Calculated properties

| Formula | Space group | Case | Functional | Remark | Result |
|---|---|---|---|---|---|
| bond scission of adsorbed CH2NH2 that gives CHNH2* and H* on molybdenum (321) | - | - | optB88-vdW//rev-vdW-DF2 | the same calculation in rev-vdW-DF2 missed its lab check | energy barrier for the surface reaction from the adsorbed initial state 0.89 eV |
| C at a subsurface interstitial site of Ir(100) | - | C in its lowest-energy position at depths up to 2.15 Å, 1.7 atoms nm⁻² | rev-vdW-DF2 | the real surface reconstructs, unlike this one | height h of C above the top atoms of the bare surface -0.93 Å; shortest C–Ir distance 1.88 Å; AIM atomic charge q_C -0.41 e |
| bare Mo(110) surface versus an amorphous Si3N4 surface with 4.3 NH2 per nm² and 4.3 NH per nm² | - | initial uptake of MoO2Br2 after the inhibitor (dimethylamino)trimethylsilane (100 Pa; a full layer wherever it stays), precursor pressure of 10 Pa | transition-state theory on rev-vdW-DF2//r2SCAN+rVV10 (no better than guessing on published processes) | this method missed its lab check on sticking probabilities; first steps on ideal surfaces, not a film's selectivity; one patch of a glass that a learned potential made; the slab has a lower form; this approach missed its lab check on selectivity; uptake on Mo(110) may be too high | decadic logarithm of the uptake rate ratio r(Mo(110))/r(Si3N4) at 250 °C 0.0; decadic logarithm of the uptake rate ratio r(Mo(110))/r(Si3N4) at 400 °C 0.1; decadic logarithm of the uptake rate ratio r(Mo(110))/r(Si3N4) at 550 °C 0.3 |
| amorphous InGaZnO4 of low density (5.53 g/cm³) | - | In atom (bonded to 5 O; 3.66 Å from the defect) at interstitial H (charge -1; as a hydroxyl; nearest metals In at 2.6 Å, Ga at 2.6 Å, Ga at 3.1 Å, In at 3.3 Å and Ga at 3.4 Å) | r2SCAN | such values missed their lab check, which had only other elements; a learned potential made the glass; metals trap two of the electrons, and in HSE06 such forms are almost never as stable as charge +1 | ¹¹⁵In nuclear quadrupole coupling constant (C_Q) -202 MHz; asymmetry parameter η of the electric field gradient tensor 0.57 |
| aqueous-phase acidic hydrolysis of the silicon–nitrogen bond by H3O⁺ in silicon nitride modeled as the Si(NH2)F2-N(SiH3)2 cluster | - | extra explicit waters: 3, etchant: 1 M, mechanism: associative | r2SCAN-D4/SMD//B3LYP-D4 | this method missed its lab check | ΔG of the reactant complex vs. separated reactants (25 °C) 26.7 kJ mol⁻¹; activation free energy from the separated reactants to the first transition state (Si–O bond formation) at 25 °C 37.1 kJ mol⁻¹; G_rel of the 1st intermediate (adduct, T = 25 °C, referenced to separated reactants) -9.3 kJ mol⁻¹; Gibbs energy ΔG of the 2nd intermediate (addition complex) relative to the infinitely separated reactants at 25 °C -7.6 kJ mol⁻¹; ΔG‡ for H transfer via TS3 measured from the separated reactants at 25 °C 7.9 kJ mol⁻¹; ΔG(INT3, adduct) vs. separated reactants at 25 °C -12.3 kJ mol⁻¹ |
| SiO2 glass of ordinary density modelled by the bond-switching method | - | reaction Si-O + HF → Si-F + H-O of one molecule with one Si-O bond, minimum from a search over such bonds | rev-vdW-DF2 on r2SCAN+rVV10 geometries | barely checked against measurements; the glass is a bond-switching model; probably about 0.2 eV too low, to judge by coupled cluster on molecules; the attacked bond doesn't fully break | E_TS (vs. free gas + empty glass) 0.19 eV |
| gaseous GaF3(OMe2) | - | name: (dimethyl ether)trifluorogallium | ωB97M-V//ωB97X-D3(BJ) | - | change in cation energy upon optimization from the neutral structure to loosely bound fragments -1.43 eV |
| rhodium boride (Rh7B3) | P63mc | r²SCAN geometry | PBEsol + Boltzmann transport with a constant mean free path | the same calculation in r2SCAN missed its lab check | effective carrier density derived from the magnitude of the averaged Hall coefficient at 295 K 9.33 ×10²² cm⁻³; Hall mobility at 295 K divided by the mean free path in nm 0.472 cm²/Vs |
| reaction SiH(SiH3)2-SiH3 + F⁻ (Si-Si cleavage, aqueous, Si cluster model) | - | microsolvated by 3 extra waters, 1 mol/L etchant, direct reaction without forming an adduct, not the most favorable path found | r2SCAN-D4/SMD//B3LYP-D4 | this method missed its lab check | ΔG‡ at 25 °C (maximum rise in G from the reactants or any prior minimum) 125.3 kJ mol⁻¹ |
| isolated O⁰–I⁰ atom pair | - | screened-to-unscreened ratio of the internuclear potential, for the lowest state found | scalar-relativistic r2SCAN | not checked against measurements | interatomic screening function at 0.2 Å separation 0.256; interatomic screening function at 0.25 Å separation 0.197; interatomic screening function at 0.3 Å separation 0.156; interatomic screening function at 0.35 Å separation 0.127; interatomic screening function at 0.4 Å separation 0.104; interatomic screening function at 0.45 Å separation 0.0856 |
| gaseous SeH(OEt) | - | name: ethoxohydridoselenium | ωB97X-D3(BJ) | - | centre-to-ligand Se–H distance 1.474 Å; Se-O internuclear distance 1.788 Å; ∠H–Se–O 97 ° |
| Si0.5Ge0.5(100)-(2×1) with one H per dimer atom | - | etch step H2O2(g) → H2O (near the surface, with no covalent bond to it) + O (on its neighbour Ge and the site's own Si), with the surface's Ge-Si parted (the first reaction of H2O2 near the Si-Ge dimer bond of (*Ge)2(*GeH)SiH), initial bond lengths at one Si site: Si–H 1.49 Å, Si–Ge 2.38, 2.39, 2.44 Å, cell area 1.22 nm² | HSE06-D3(BJ)//r2SCAN+rVV10 with a ωB97M-V cluster correction | r2SCAN+rVV10 missed its lab check on barriers; another bond may react more easily; one random arrangement of the alloy | forward activation barrier starting from the adsorbed reactant 1.31 eV; transition-state energy relative to the separated reactants 1.08 eV; energy barrier for the back reaction 5.38 eV; overall barrier (largest rise from any state to a later one) 1.31 eV |